Li4CdP2 (lithium cadmium phosphide) (Pmm2)
functional: r2SCAN+rVV10 with independent particles and r2SCAN+rVV10's gap
electronic contribution to the relative permittivity at the independent-particle level: 8.54
variation of the optical absorption onset with polarisation: 0.20 eV

F15 Hg8 O4 Sb3 (P-1)
functional: r2SCAN with independent particles and HSE06's gap
electronic contribution to the relative permittivity at the independent-particle level: 3.48
variation of the optical absorption onset with polarisation: 1.13 eV
photovoltaic efficiency limit for an absorber thickness of 500 nm: 5.8 %
α at λ = 589 nm: 0.00 per μm

SrMg2N2 (strontium magnesium nitride) (P-3m1)
functional: r2SCAN with independent particles and HSE06's gap
electronic contribution to the relative permittivity at the independent-particle level: 5.02
constringence: 11.0
variation of the optical absorption onset with polarisation: 0.03 eV
photovoltaic efficiency limit for an absorber thickness of 500 nm: 5.3 %
α at λ = 589 nm: 0.00 per μm

F6 K2 Se1 (P-3m1)
functional: r2SCAN with independent particles and HSE06's gap
electronic contribution to the relative permittivity at the independent-particle level: 2.67
constringence: 32.9
variation of the optical absorption onset with polarisation: 0.02 eV
α at λ = 589 nm: 0.00 per μm

LiBrO3·H2O (P1), gap: HSE06, wavelength: 589, thickness: 500
functional: r2SCAN with independent particles and HSE06's gap
electronic contribution to the relative permittivity at the independent-particle level: 2.96

Hf1 S3 Se3 Ti2 (R3)
functional: an independent-particle absorption spectrum (r2SCAN+D4, shifted to HSE06's gap)
electronic contribution to the relative permittivity at the independent-particle level: 13.24
variation of the optical absorption onset with polarisation: 0.46 eV
α at λ = 1550 nm: 0.00 per μm
calculated absorption onset relative to the band gap: 0.51 eV

SrCaSi (strontium calcium silicide) (Pnma)
functional: r2SCAN+rVV10 with independent particles and r2SCAN+rVV10's gap
electronic contribution to the relative permittivity at the independent-particle level: 13.21
variation of the optical absorption onset with polarisation: 0.76 eV

Ge3 Li2 N4 O1 (P2_1)
functional: r2SCAN+rVV10 with independent particles and HSE06's gap
electronic contribution to the relative permittivity at the independent-particle level: 4.19
constringence: 34.7
variation of the optical absorption onset with polarisation: 0.40 eV
α at λ = 589 nm: 0.00 per μm

Bi1 F1 S1 (P4/nmm)
functional: r2SCAN+rVV10 with independent particles and r2SCAN+rVV10's gap
electronic contribution to the relative permittivity at the independent-particle level: 11.03
variation of the optical absorption onset with polarisation: 0.19 eV

calcite-type AlBO3 (R-3c)
functional: an independent-particle absorption spectrum (r2SCAN, shifted to HSE06's gap)
electronic contribution to the relative permittivity at the independent-particle level: 2.92
independent-particle birefringence Δn in the long-wavelength limit: 0.067
long-wavelength refractive index (IPA): 1.71
Δn at 589 nm (for hν < direct Eg): 0.069
index of refraction at λ = 589 nm (if hν is below the direct bandgap): 1.72
variation of the optical absorption onset with polarisation: 0.11 eV

Hg1 O3 Sb1 (P-31m)
functional: r2SCAN with independent particles and HSE06's gap
electronic contribution to the relative permittivity at the independent-particle level: 4.04
variation of the optical absorption onset with polarisation: 1.08 eV
photovoltaic efficiency limit for an absorber thickness of 500 nm: 16.4 %
α at λ = 589 nm: 0.00 per μm

KCuHfSe3 (potassium copper hafnium selenide) (Cmcm)
functional: r2SCAN+rVV10 with independent particles and HSE06's gap
electronic contribution to the relative permittivity at the independent-particle level: 7.84
variation of the optical absorption onset with polarisation: 1.02 eV
photovoltaic efficiency limit for an absorber thickness of 500 nm: 29.3 %
α at λ = 589 nm: 3.83 per μm

Ag1 F1 Sr1 Te1 (P4/nmm)
functional: r2SCAN+rVV10 with independent particles and HSE06's gap
electronic contribution to the relative permittivity at the independent-particle level: 6.05
variation of the optical absorption onset with polarisation: 1.10 eV
photovoltaic efficiency limit for an absorber thickness of 500 nm: 14.8 %
α at λ = 589 nm: 0.00 per μm

As6 O7 Si2 (R-3)
functional: r2SCAN with independent particles and HSE06's gap
electronic contribution to the relative permittivity at the independent-particle level: 3.97
constringence: 12.1
variation of the optical absorption onset with polarisation: 0.13 eV
α at λ = 589 nm: 0.00 per μm

TiOCl2 (Immm)
functional: an independent-particle absorption spectrum (r2SCAN+D4, shifted to HSE06's gap)
electronic contribution to the relative permittivity at the independent-particle level: 4.84
independent-particle birefringence Δn in the long-wavelength limit: 0.399
long-wavelength refractive index (IPA): 2.20
constringence: 11.3
calculated absorption onset relative to the band gap: 0.24 eV

AlGeSe (R-3m), gap: own, wavelength: 589, thickness: 500
functional: r2SCAN with independent particles and r2SCAN's gap
electronic contribution to the relative permittivity at the independent-particle level: 8.10

aluminum oxyiodide (Pca2_1), gap: G0W0, wavelength: 230, thickness: 500
functional: r2SCAN+rVV10 with independent particles and G0W0's gap
electronic contribution to the relative permittivity at the independent-particle level: 3.35

NaMgAs (sodium magnesium arsenide) (P4/nmm)
functional: r2SCAN+rVV10 with independent particles and r2SCAN+rVV10's gap
electronic contribution to the relative permittivity at the independent-particle level: 7.32
variation of the optical absorption onset with polarisation: 0.44 eV

LiSrP (lithium strontium phosphide) (P4/nmm)
functional: r2SCAN+rVV10 with independent particles and HSE06's gap
electronic contribution to the relative permittivity at the independent-particle level: 7.20
variation of the optical absorption onset with polarisation: 0.53 eV
α at λ = 589 nm: 4.71 per μm

CaTa2O6 (Pm-3)
functional: r2SCAN with independent particles and G0W0's gap
electronic contribution to the relative permittivity at the independent-particle level: 4.29
constringence: 27.7
variation of the optical absorption onset with polarisation: 0.00 eV
α at λ = 285 nm: 0.00 per μm

As1 P1 Se3 (P3)
functional: r2SCAN+rVV10 with independent particles and HSE06's gap
electronic contribution to the relative permittivity at the independent-particle level: 16.79
variation of the optical absorption onset with polarisation: 0.04 eV
α at λ = 589 nm: 32.07 per μm

Ba3Ti3O6(BO3)2 (P-62m)
functional: r2SCAN with independent particles and HSE06's gap
electronic contribution to the relative permittivity at the independent-particle level: 4.20
constringence: 23.8
variation of the optical absorption onset with polarisation: 0.34 eV
α at λ = 589 nm: 0.00 per μm

niobium tetrabromide (C2/m)
functional: an independent-particle absorption spectrum (r2SCAN+D4, shifted to HSE06's gap)
electronic contribution to the relative permittivity at the independent-particle level: 5.71
calculated absorption onset relative to the band gap: 0.54 eV

F2 Mo1 O3 Sn1 (P1)
functional: r2SCAN with independent particles and HSE06's gap
electronic contribution to the relative permittivity at the independent-particle level: 4.31
constringence: 14.7
variation of the optical absorption onset with polarisation: 0.25 eV
photovoltaic efficiency limit for an absorber thickness of 500 nm: 1.4 %
α at λ = 589 nm: 0.00 per μm